{"compound": "hydroxylated m-HfO2(001) (7.6 bridging OH/nm²) after adsorption of 7.6 HF/nm²", "system": "1.05 nm² slab cell", "method": "r2SCAN+rVV10", "remark": "a rebuilt layer, which a real surface needn't reach; from a provisional projection", "pre-modification mean ICOHP of the back bonds to Hf that survive, at surface O that becomes bonded to 1 added H [eV]": -5.84, "final-state average ICOHP of the unbroken back bonds to Hf of surface O atoms having 1 added H neighbours [eV]": -3.68}